Simulation summary

## α-quartz SiO2(0001) slab with 1.4 HCl adsorbed per nm² of its initially bare, Si–O–Si-bridged face, A = 1.44 nm² per surface cell
r2SCAN+rVV10 results
remark: a rebuilt layer, which a real surface needn't reach
mean net atomic charge (Bader) before modification, surface Si that gains 1 added Cl neighbours: 3.35 e
mean net atomic charge (Bader) after modification, surface Si with 1 added Cl neighbors: 3.30 e
dbb(Si–O), mean over intact back bonds, before modification, surface Si bonded to 1 added Cl: 1.607 Å
avg. Si-O back bond length, modified surface, intact bonds, surface Si with 1 added Cl: 1.610 Å

## Al2 O3, recoiling Al atom, corundum lattice, primary knock-on atom with 6 bonds to O, 190-atom simulation cell at 0 K, initial velocity along [0.05 0.95 -1 -0.04], 38° off the direction of a bond partner, impact parameter 0.8 Å for the O atom 4.3 Å ahead
r2SCAN molecular dynamics results
remark: this method missed its lab check in oxides
displacement threshold energy Ed for creating a stable defect of any kind: 16.4 eV
Ed (Frenkel defect, not necessarily of the primary knock-on atom): 16.4 eV

## amorphous gallium zinc oxide with an atomic Ga:Zn ratio of 1:1, O atom (bonded to 1 Ga and 3 Zn at 1.81 to 2.08 Å), quenched structure 2, no defects
LAK on r2SCAN geometries results
remark: such values missed their lab check; a learned potential made the glass
¹⁷O quadrupolar coupling constant C_Q: 2.90 MHz

## bare Ru(0001), reaction ZnEt* → Zn* + Et* (further dissociation; following ZnEt2 → ZnEt* + Et*; the grafted Zn is bonded to three Ru of the surface), 1.01 nm² cell
r2SCAN+rVV10 results
d(Zn–C) at the TS (bond cleaved): 2.04 Å
lower limit of the transition-state imaginary frequency: 106 1/cm

## CH3CH2CH3 adsorbed on the Al/Co-terminated CoAl(110) surface
rev-vdW-DF2 results
ΔZPE of adsorption: -0.02 eV
net charge of the adsorbed species by Bader analysis: -0.03 e
adsorption-induced work function shift Δφ for a surface area of 0.91 nm² per adsorbate: -0.42 eV
highest unscaled harmonic adsorbate frequency ω_max: 2994 1/cm

## NH3-assisted hydrolysis of the Al–O bond in the Al2O3 cluster model Al(OH)2(H2O)-OAl(OH)2(H2O) in aqueous solution, hydrolytic pathway, 1 M etchant, 3 added explicit waters
ωB97M-V/SMD//B3LYP-D4 results
remark: this method missed its lab check; the metal has fewer neighbors than in many solids, so may react far more easily than its film; the metal may hold too few waters; ωB97M-V's barriers on metals are below measured ones; forms with a further bridge, which can be much lower, were left out
gas-phase electronic contribution to the activation free energy at 25 °C: 13.5 kJ mol⁻¹
implicit-solvent correction to the activation free energy at 25 °C: 22.3 kJ mol⁻¹
ΔZPVE term in ΔG‡ (25 °C): -1.0 kJ mol⁻¹
thermal enthalpy contribution to the Gibbs free energy of activation at 25 °C: -3.0 kJ mol⁻¹
entropy term (-TΔS) of the free energy barrier at 25 °C: 6.5 kJ mol⁻¹

## rutile TiO2 supercell (8 formula units) with 1 Sn substituting for Ti, (110) epi layer, fully strained to IrO2, sp. gr. P1
r2SCAN+rVV10 results
remark: not checked against measurements
mean Ti–X distance (X = bonded atom): 1.958 Å
shortest Ti–X bond (X = any bonded atom): 1.861 Å
Ti effective coordination number: 5.6
largest titanium shift from the ideal position: 0.15 Å
mean Sn–X distance (X = bonded atom): 2.049 Å
shortest Sn–X bond (X = any bonded atom): 1.984 Å

## amorphous In-Ga-Zn-O (In:Ga:Zn = 2:2:1), O atom (bonded to 2 In and 1 Ga; 3.69 Å from the defect) at interstitial H (charge -1; as a hydroxyl; nearest metals Ga at 2.4 Å, Zn at 2.6 Å, Zn at 2.6 Å, In at 2.8 Å and Ga at 2.9 Å)
r2SCAN results
remark: such values missed their lab check; a learned potential made the glass; it may ionize in a larger cell; metals trap two of the electrons, and in HSE06 such forms are almost never as stable as charge +1
¹⁷O quadrupolar coupling constant C_Q: -3.36 MHz
quadrupole asymmetry parameter η: 0.71

## sinoite (Si2N2O), C-H pair (C_N–H_i), charge 0, atom: C with 1 H at 1.11 Å and 3 Si at 1.82 to 1.83 Å, part of the defect
PBEsol ΔSCF on r2SCAN geometries results
remark: such values missed their lab check
C 1s XPS chemical shift vs. C on the N site (q = -1): 2.71 eV

## a-TiO2 with an OH site density of 4.1 sites/nm², reaction O-H* + TiCl4 → O-TiCl3* + HCl at a full inhibitor layer of butanethiol (bound by BuSH + OH* → C4H9S* + H2O; 2.7 per nm²), less one molecule per cell,, slab cell with a surface area of 1.46 nm²
optB88-vdW//r2SCAN+rVV10 results
remark: not checked against measurements; a higher saddle may lie on the way; an unconfirmed saddle; one patch of a glass that a learned potential made
ETS relative to the separated reactants: -0.65 eV
ETS − EIS, with the adsorbed state as initial state (IS): 0.80 eV
TS energy on the inhibited surface relative to that on the uninhibited surface, each at its best site: 0.35 eV

## gas-phase reaction RuF6 + H2 → RuHF5 + HF
PBE0-D3(BJ) results
remark: not checked against measurements; a species has a lower, rearranged form
enthalpy of reaction at 298 K: -41.3 kJ mol⁻¹
reaction entropy ΔSr (298 K, 1 bar): 50 J/(mol K)

## CF4* → CF3* + F* on Ir(111)
rev-vdW-DF2 results
remark: this method missed its lab check
activation energy (Ea) relative to the adsorbed reactant state: 2.06 eV
transition-state energy relative to the gas-phase reactant: 1.90 eV

## gaseous TiCl(NH3), name: amminechlorotitanium
binary-encounter-Bethe (BEB) theory on Hartree-Fock orbitals with an ωB97M-V threshold results
remark: not checked against measurements; Hartree-Fock's electronic state may differ from DFT's; a ground state's spin is unsure
total electron impact ionisation cross-section at 50 eV: 10.7 Å²
total electron impact ionisation cross-section at 70 eV: 11.0 Å²
total electron impact ionisation cross-section at 100 eV: 10.5 Å²
total electron impact ionisation cross-section at 200 eV: 8.22 Å²
total electron impact ionisation cross-section at 500 eV: 4.81 Å²
total electron impact ionisation cross-section at 1000 eV: 2.91 Å²

## perovskite SrTiO3 with 2 Nb substituting for Ti and 1 Sr vacancy per 4 formula units, lowest-energy configuration found, zero stress, space group C2
r2SCAN+rVV10 results
remark: not checked against measurements
O contribution to the valence band maximum: 0.98
Ti-projected weight of the conduction band edge: 0.58
Nb-projected weight of the conduction band edge: 0.36

## gaseous dichlorodioxotungsten (WO2Cl2), O atom (bonded to W; one of 2 alike), molecule in vacuo
r2SCAN+rVV10 results
O–W bond length: 1.70 Å

## reaction Mo(PhEt)* + O* → Mo(cyclo[C(CHCH3)CHCHCHCHCH])* + OH* on Mo(111), PhEt: ethylbenzene
harmonic transition-state theory on rev-vdW-DF2 results
remark: this method missed its lab check on barriers
200 °C forward rate constant per site at unit coverages, log10(k/s⁻¹): 3.0
300 °C forward rate constant per site at unit coverages, log10(k/s⁻¹): 4.5
400 °C forward rate constant per site at unit coverages, log10(k/s⁻¹): 5.7
log10(k_rev/s⁻¹) at 300 °C, per site at unit coverages: 7.9

## aqueous conversion of [TiO(C3H4O4)(H2O)4]²⁺ (distorted octahedral, singlet, ligand bound by 1 carboxyl O, protonated at carboxyl O ×2) to [Ti(C3H3O4)(OH)(H2O)3]²⁺ (octahedral, singlet, ligand bound by 2 carboxyl O, protonated at carboxyl O), balanced by liquid water; ligand, in any protonation state: malonate
ωB97M-V/SMD//B3LYP-D4 with no outer waters results
remark: not checked against measurements
ΔG⦵ at 25 °C: 9.6 kJ mol⁻¹

## SiGe (F-43m) with P on 1.56% of the Ge sites (3.7×10²⁰ cm⁻³), ordered alloy, periodic array of neutral dopants, at the undoped r2SCAN lattice, no spin-orbit coupling
LAK on r2SCAN geometries results
remark: the same calculation in HSE06 missed its lab check
calculated electron-induced band gap change in the pristine host (jellium model, equal carrier density): -0.001 eV
electron optical effective mass (undoped host, same electron concentration, jellium background): 0.338 m0
unscreened plasma energy Ep of the undoped host with an equal conduction-electron density on a uniform positive background: 1.22 eV

## Rh(111) + adatom, reaction Rh* + 2 Hhfac(g) → Rh(hfac)2(g) + H2(g) at the added Rh atom (originally bonded to 3 Rh), A = 1.55 nm² per surface cell
r2SCAN+rVV10 results
remark: not checked against measurements; r2SCAN+rVV10's magnetism here may be an artefact
overall reaction energy, normalised to the number of atoms removed: 0.08 eV

## P21/c monoclinic phase of HfO2 with In dopants at 18.8% of cation sites and charge-neutralizing O vacancies at 4.69% of sites, fully relaxed Hf26In6O61 supercell, one special quasi-random structure
r2SCAN+rVV10 results
cell angle beta: 99.0 °
cell volume normalized per cation site: 34.69 Å³

## monoclinic HfO2 (P21/c), Ni substituting for Hf, charge 0, spin 1, about C1 symmetry, nucleus: O with 1 Ni at 2.18 Å and 2 Hf at 2.21 to 2.25 Å, 2.18 Å from the atom with the most spin
HSE06 results
remark: the ground state is unsure
¹⁷O principal hyperfine coupling constant (smallest in magnitude): 9.45 MHz
intermediate-magnitude principal value of the ¹⁷O hyperfine tensor: 24.8 MHz
¹⁷O HFC principal value Aii (greatest in magnitude): -173 MHz
core-polarization contribution to the ¹⁷O isotropic hyperfine coupling constant: 59.5 MHz

## a free-standing (001) film of 6 cation layers cut from tetragonal (P42/nmc) Hf0.5Zr0.5O2, indexed on a 3.6 × 3.6 × 5.2 Å cell, Hf and Zr in alternate planes, at -3% biaxial strain, bare
HSE06 on r2SCAN+rVV10 geometries results
remark: not checked against measurements; the k-mesh can miss a band edge
E_vac − E_CBM(bulk) averaged over both faces: 2.82 eV

## Co adatom on Cu(100)
RPBE results
remark: the same calculation in r2SCAN+rVV10 missed its lab check on barriers
lowest hopping diffusion barrier: 0.573 eV
Ea for exchange with a surface atom: 0.712 eV

## NiAl (Pm-3m), Ni on Al's site paired with one Al vacancy
RPBE results
remark: the same calculation in r2SCAN missed its lab check on diffusion in compounds; its lowest form is Ni vacancy plus 2 × Ni on Al's site
effective formation energy at 300 °C and exact stoichiometry: 1.61 eV

## vacant O site in amorphous In–Ga–Zn oxide (In:Ga:Zn = 2:1:1), site mean
HSE06 (relaxed in HSE06) results
remark: a learned potential made the glass; not checked against measurements; the RPA puts such levels lower in energy; some of its traps are shallow in r2SCAN, and may ionise in a larger cell
(0/2+) CTL below the CBM: -0.23 eV
energy of the conduction band minimum relative to the (+2/0) transition level, after any downhill hop at each charge: -0.39 eV
depth of the +2/0 charge-transition level below the conduction-band minimum, same site for both charge states: 0.03 eV

## pristine Co(0001), ordered monolayer of the sulfonic acid C12H26O3S (R-SO3H → RSO3* + ½ H2, R = dodecyl), coverage 4.76 molecules nm⁻², 1 per surface cell
r2SCAN+rVV10 on rev-vdW-DF2 geometries results
remark: not checked against measurements
energy of reaction per attached molecule starting from the unfunctionalised substrate and the gas (negative if downhill): -2.33 eV
bare-substrate work function: 5.12 eV

## the aqueous cleavage of the Si-O bond of Si(CH3)3-OSiH3 (a cluster model of a low-k organosilicate) by H2F3⁻, 3 further explicit waters, etchant at 1 mol/L, direct path with no adduct
ωB97M-V/C-PCM//B3LYP-D4 results
remark: this method missed its lab check
free energy of the pre-reaction complex with respect to the isolated reactants at 25 °C: 41.9 kJ mol⁻¹
Gibbs energy of activation Δ‡G with respect to the separate reactants (Si-F forms as Si-O breaks, transfer of 2 H, T = 25 °C): 93.4 kJ mol⁻¹
ΔG of the product complex vs. separated reactants (25 °C): 35.6 kJ mol⁻¹

## one additional O atom incorporated in an amorphous W4N matrix, most stable site in one supercell, with W atoms at 2.08, 2.09, 2.14 and 2.14 Å
r2SCAN results
remark: a most stable site has a host atom moved to another place, and a lower one may have been missed; a learned potential made the glass
O Bader charge: -1.17 e
approximate partial molar volume of oxygen (per atom): 1.9 Å³
largest displacement magnitude among host atoms (on N): 2.69 Å

## gaseous Ag(hfac)(PH3), hfac: hexafluoroacetylacetonato
PBE0-D3(BJ) results
permanent dipole moment: 7.60 D
orbital energy of the HOMO: -7.10 eV
calculated E_gap (HOMO-LUMO): 5.18 eV
zero-point correction: 245.3 kJ mol⁻¹
molar entropy under standard conditions of pressure, 298 K: 574 J/(mol K)
harmonic wavenumber of the most intense infrared absorption: 1186 1/cm

## samarium-doped ZrO2 in the polar Pca2_1 phase, Sm on 6.25% of cation sites with compensating V_O on 1.56% of O sites, zero external stress, single Zr30Sm2O63 SQS cell, concerted ferroelectric switching by O migration across the cation layers via Pbcm
r2SCAN results
remark: the same calculation in r2SCAN+rVV10 missed its lab check; real films switch at far lower fields
Ec,int from the path's maximum slope, forward direction: 15.4 MV/cm
intrinsic coercive field from the maximum slope of the switching path, backward: 14.9 MV/cm

## O3 adsorbed on Si0.5Ge0.5(100)-(2×1), with one H on each dimer atom, coverage 0.82 per nm², intact
r2SCAN+rVV10 results
remark: one random arrangement of the alloy; at best metastable, as a reacted form is lower in r2SCAN+rVV10; a bond of the surface opens
net charge of the adsorbed species by Bader partitioning: -1.69 e
adsorbate-induced shift of the vacuum level: 0.37 eV

## gaseous Ta(OMe)3⁺, doublet, cation of: trimethoxotantalum
ωB97X-D3(BJ) results
stockholder (Hirshfeld) charge on Ta: 0.96 e
q_Hirshfeld per OCH₃ ligand: 0.01 e
Hirshfeld ρs(Ta): 0.99
sum of Hirshfeld atomic spin populations within each methoxy group: 0.01